Crystal  Space group  System  Functional  Remark  Result  measured
TaOs$_{2}$Al  Fm$\bar{3}$m, no. 225  -  revTPSS  -  density of states within about 0.4 eV of the Fermi level 0.069 states/eV per atom  -
zirconium(III) nitride  P6$_{3}$/mmc, no. 194  point defect P$_{N}$, P doping level: 5.56%  r2SCAN meta-GGA  -  density of states within about 0.4 eV of the Fermi level 0.261 states/eV per atom  -
GaAlNAs  P3m1  -  DFT (PBE)  doubtful  density of states within about 0.4 eV of the Fermi level 0.091 states/eV per atom  -
HfScW$_{2}$Mo$_{2}$  Imm2, no. 44  -  WC  -  density of states within about 0.4 eV of the Fermi level 0.787 states/eV per atom  -
TiAg  P4/nmm, no. 129  point defect v$_{Ag}$[0], 32 atoms per supercell  r2SCAN meta-GGA  -  density of states within about 0.4 eV of the Fermi level 0.466 states/eV per atom  -
WGeSi  I4mm, no. 107  point defect Cr$_{W}$, on 1 of 9 sublattice sites  DFT (PBE)  -  density of states within about 0.4 eV of the Fermi level 0.226 states/eV per atom  -
TiMoS$_{4}$  P$\bar{6}$m2, no. 187  point defect Fe$_{Mo}$, on 1 of 4 sublattice sites  rev-vdW-DF2  doubtful  density of states within about 0.4 eV of the Fermi level 0.361 states/eV per atom; spin polarisation near the Fermi level 14.57 %  -
ScS  Immm  under -0.75% of biaxial strain in the (110) plane  DFT (PBE)  -  density of states within about 0.4 eV of the Fermi level 0.509 states/eV per atom  -
ordered Bi$_{2}$Te$_{0.25}$Se$_{0.75}$  P3m1, no. 156  point defect Sn$_{Bi}$ (site 6 of 8), on 1 of 32 sublattice sites  PBE+D3(BJ)  -  density of states within about 0.4 eV of the Fermi level 0.448 states/eV per atom  -
HgZn$_{4}$As$_{3}$  P4/mmm, no. 123  point defect As$_{Hg}$[0], 32 atoms per supercell  DFT (PBEsol)  -  density of states within about 0.4 eV of the Fermi level 0.241 states/eV per atom  -
Li2IrGa  F-43m  -  DFT-LDA  -  density of states within about 0.4 eV of the Fermi level 0.286 states/eV per atom  -
vanadium(IV) oxide(R)  -  point defect Bi$_{V}$, Bi doping level: 25%  SCAN  -  density of states within about 0.4 eV of the Fermi level 0.288 states/eV per atom; spin polarisation near the Fermi level 86.05 %; net spin moment of the cell 2.04 μB; largest spin moment on one atom 0.944 μB  -
Mo2ZrTi2N5  C2/m  -  RPBE  -  density of states within about 0.4 eV of the Fermi level 0.439 states/eV per atom  -
KAu$_{4}$Sn$_{2}$  I4/mcm, no. 140  point defect K$_{i}$[0], 28 atoms per supercell  r2SCAN+rVV10  -  density of states within about 0.4 eV of the Fermi level 0.317 states/eV per atom  -
In$_{2}$SnPb  I$\bar{4}$2d, no. 122  -  rev-vdW-DF2  -  density of states within about 0.4 eV of the Fermi level 0.533 states/eV per atom  -
IrPt$_{3}$Si$_{4}$  Pm, no. 6  -  r2SCAN meta-GGA  -  density of states within about 0.4 eV of the Fermi level 0.211 states/eV per atom  -
TaWTe$_{4}$  P$\bar{6}$m2, no. 187  -  DFT-LDA  -  density of states within about 0.4 eV of the Fermi level 0.453 states/eV per atom  -
Ti4IrNi3Si4  Pm  neutral Ni vacancy (site 1 of 3), 24-atom cell  DFT (PBEsol)  -  density of states within about 0.4 eV of the Fermi level 0.682 states/eV per atom  -
MoVS4  P-6m2  -  SCAN  -  density of states within about 0.4 eV of the Fermi level 0.155 states/eV per atom; spin polarisation near the Fermi level -37.40 %; largest spin moment on one atom 0.968 μB  -
ZrMoSe4  P-6m2  Sb substituting for Se (next to 3 Zr), 1 in 16  r2SCAN+rVV10  -  density of states within about 0.4 eV of the Fermi level 0.288 states/eV per atom  -
Co$_{2}$Ni$_{3}$Cu  Cm, no. 8  -  DFT (PBE)  -  density of states within about 0.4 eV of the Fermi level 1.126 states/eV per atom; spin polarisation near the Fermi level -68.12 %; largest spin moment on one atom 1.753 μB; energy of mixing from Co5Cu and Ni5Cu in the Cm structure -17.56 meV/atom  -
ilmenite TiFeO$_{3}$  R$\bar{3}$, no. 148  -  rSCAN  -  density of states within about 0.4 eV of the Fermi level 0.306 states/eV per atom; spin polarisation near the Fermi level -98.90 %; largest spin moment on one atom 3.709 μB  ordered moment 4 μB (ilmenite, for Fe)
TiTaAl$_{6}$  Cmmm, no. 65  point defect Al$_{Ti}$[0], 32 atoms per supercell  DFT-LDA  -  density of states within about 0.4 eV of the Fermi level 0.325 states/eV per atom  -
MnP-type PdSi  Pnma  neutral Si-on-Pd antisite, 32-atom cell  LAK  -  density of states within about 0.4 eV of the Fermi level 0.292 states/eV per atom  -